B2 RhGa (at the r2SCAN equilibrium geometry) was studied in r2SCAN+SOC, where its areal ballistic conductance for transport normal to the (001) plane equals 0.568 ×10¹⁵ S/m², its areal ballistic conductance for transport normal to the (110) plane equals 0.496 ×10¹⁵ S/m² and its areal ballistic conductance for transport normal to the (111) plane equals 0.512 ×10¹⁵ S/m².

The etch step (*Si)(*SiH)SiF2 + H2O2(g) → (*Si)SiF2(OH) + *SiH(OH) (H2O2 breaking the Si-Si chain bond; once the site has reacted with 1 HF) on H-covered Si(110) with one adatom bound to each topmost Si (simulation cell of 1.25 nm²) was studied in r2SCAN+rVV10 (remark: its k-points omit Γ, so the gap may be too wide), where its theoretical initial thin-slab band gap including surface states equals 2.05 eV and its theoretical electronic gap of the thin product slab (surface states included, no gas-phase products present) equals 2.04 eV.